First-principles data

At the LDA level, Li4SrBi2 [C2/m] shows a volume per atom of 23.0 Å³/atom. At the SG4 level, Fr<sub>2</sub>I<sub>3</sub>K [P-3m1] shows a volume per atom of 54.6 Å³/atom. According to PBEsol, Al<sub>4</sub>CoNi<sub>2</sub> [C2/m] has a volume per atom of 12.2 Å³/atom. At the PBEsol level, Ba3In2Ge2 [Immm] shows a volume per atom of 33.2 Å³/atom.